Computed values

[LAK on r2SCAN geometries] InAlP2:Sn (P-4m2, 12.5% of Al sites, [Sn] = 1.4×10²¹ cm⁻³), ordered alloy, periodic array of neutral dopants, at the undoped r2SCAN lattice, no spin-orbit coupling (remark: not checked against measurements): computed majority-channel Sn s gap-level centroid, E − E_VBM = 2.05 eV, computed bottom of the majority-spin Sn s level in the gap above the valence band edge = 1.84 eV, computed E_top of the majority-spin Sn s gap level − E_VBM = 2.16 eV, fractional occupation of the majority-spin Sn s level within the gap = 99 %, Sn-projected weight of the majority-spin Sn s level within the bandgap = 30 %